Simulation summary

At the rVV10 level, ZrMo$_2$ Laves phase shows a net magnetic moment of 0.0 μB/atom.